Simulation summary

Task: estimate the r²SCAN+rVV10 result for La2(Te2O4)(SO4)2 in P21/c.
Answer: formation energy -2.1 eV/atom

Task: estimate the DFT (r2SCAN) result for Hf2Ti2Pd in I4/mmm, No. 139 (without spin polarization).
Answer: formation energy -0.2 eV/atom

Q: What does DFT (r2SCAN) give for LaCmAu2 in Pmn2_1, No. 31?
A: The formation energy is -0.9 eV/atom.

Q: What does DFT (r2SCAN) give for HfW2O6 in P21/c?
A: The formation energy is -2.6 eV/atom.

Q: What does r²SCAN+rVV10 give for LaZnSiSb in Cmm2?
A: The formation energy is -0.7 eV/atom.

Q: What does DFT (r2SCAN) give for Mg3PtO5 in Pmn2_1, No. 31 (without spin polarization)?
A: The formation energy is -2.1 eV/atom.

Q: What does r²SCAN+U give for Zn8Fe2O11 in P2, No. 3?
A: The formation energy is -1.6 eV/atom.

Q: What does DFT (r2SCAN) give for Ti4Fe8Sn3Sb in Pm-3m, No. 221?
A: The formation energy is -0.1 eV/atom.

Task: estimate the r²SCAN+U result for Ni2InAlO5 in C2/m, No. 12.
Answer: formation energy -2.0 eV/atom

Q: What does DFT (r2SCAN) give for In9B in P2_1/m, No. 11?
A: The formation energy is 0.0 eV/atom.

Task: estimate the DFT (r2SCAN) result for PbSi6 in Cmmm, No. 65.
Answer: formation energy 0.0 eV/atom

Q: What does r²SCAN+rVV10 give for HfP2Se6 in P42/m?
A: The formation energy is -0.5 eV/atom.

Task: estimate the HSEsol result for RbK2Na6Sb3 in P-3m1, No. 164.
Answer: formation energy -0.5 eV/atom

Q: What does DFT (r2SCAN) give for Fe2Si3 in P-4c2?
A: The formation energy is -0.2 eV/atom.

Q: What does r²SCAN+rVV10 give for Ge3As6S in P4/mmm, No. 123?
A: The formation energy is 0.1 eV/atom.

Q: What does r²SCAN+rVV10 give for BiSnCl5 in Cc?
A: The formation energy is -1.2 eV/atom.

Task: estimate the r²SCAN+rVV10 result for Hg3BeS4 in P63mc.
Answer: formation energy -0.4 eV/atom

When AlF3 (hexagonal, R-3c) is measured, the formation enthalpy is -1504.1 kJ/mol, or -3.8972 eV/atom (298 K).
Q: What does DFT (r2SCAN) give for aluminum fluoride in P4_12_12, No. 92?
A: The formation energy is -3.6 eV/atom.

Q: What does hybrid DFT (HSE06) give for Ni2PdF6 in P4_2/mnm, No. 136?
A: The formation energy is -2.1 eV/atom.

Task: estimate the r²SCAN+rVV10 result for Mo2Te3 in P-1, No. 2.
Answer: formation energy -0.3 eV/atom

Task: estimate the HSE06+D3 result for Ti8RuCu2Te in C2/m.
Answer: formation energy -0.3 eV/atom

Task: estimate the r²SCAN+U result for MnTe2O5 in P42/nbc.
Answer: formation energy -1.4 eV/atom

Task: estimate the r²SCAN+U result for CuFeRh2O5 in Cmc2_1, No. 36.
Answer: formation energy -1.1 eV/atom

Task: estimate the DFT (r2SCAN) result for MnFe2GaN4 in I-4, No. 82.
Answer: formation energy -0.3 eV/atom

Q: What does DFT (r2SCAN) give for Nb7Ge in P2_1/m, No. 11?
A: The formation energy is -0.2 eV/atom.

Q: What does r²SCAN+rVV10 give for CaGeP2 in I-42d, No. 122?
A: The formation energy is -0.6 eV/atom.

Task: estimate the DFT (r2SCAN) result for Co2MnO5(OH) in P1, No. 1.
Answer: formation energy -1.4 eV/atom

Task: estimate the DFT (r2SCAN) result for ZnGaGeN3 in Pna2_1, No. 33.
Answer: formation energy -0.4 eV/atom

Q: What does r²SCAN+U give for TiNb2O4 in Cm, No. 8?
A: The formation energy is -2.7 eV/atom.

Task: estimate the optB86b-vdW result for Ra5Pb2Te4 in I4/mmm, No. 139.
Answer: formation energy -1.3 eV/atom

Task: estimate the DFT (r2SCAN) result for Mn2HgCd in I4/mmm.
Answer: formation energy 0.1 eV/atom

Q: What does r²SCAN+U give for Co2GaF7 in P21212?
A: The formation energy is -2.6 eV/atom.